Formula, Space group, Case, Functional, Remark, Result
InGaZnO4 with an amorphous structure, -, "O atom (neighbours Ga at 1.81 Å (which has 4 O), Ga at 1.81 Å (4 O), In at 2.46 Å (5 O); 2.62 Å from the defect) at interstitial H (charge -1; as H on metal; nearest metals In at 1.9 Å, In at 2.0 Å, Ga at 3.2 Å, Ga at 3.3 Å and Ga at 3.4 Å)", LAK ΔSCF on r2SCAN geometries, "not checked against measurements; a learned potential made the glass; usually not the lowest form at this charge; includes a lasting rearrangement of the glass; without the cell's charged background, about 0.2 eV higher per unit of positive charge", O 1s binding energy relative to the average for oxygen in the defect-free film 0.20 eV
quartz (SiO2), #154, "complex formed by boron on the silicon site and hafnium on the silicon site, charge -1, atom: O with 1 B at 1.46 Å and 1 Hf at 1.89 Å, 1.5 Å from the defect", HSE06 ΔSCF on r2SCAN geometries, such values missed their lab check, O 1s binding energy shift with respect to the pristine bulk -3.00 eV
SiO2-covered Si(001) (model #3), -, O atom (bonded to 3 Si at 1.75 to 1.82 Å; 2.1 Å from the defect's centre; 2.1 Å into the Si from the interface) at a regular Si-Si bond with added H (charge +1; 1.1 Å into the Si from the interface) in a stack, HSE06 ΔSCF, "atoms' shifts narrowly missed their lab check; one small model of the interface; the named bond stays whole, and another breaks; includes this model's interface dipole", ΔBE(O 1s) vs. the interior mean of defect-free amorphous SiO2 0.58 eV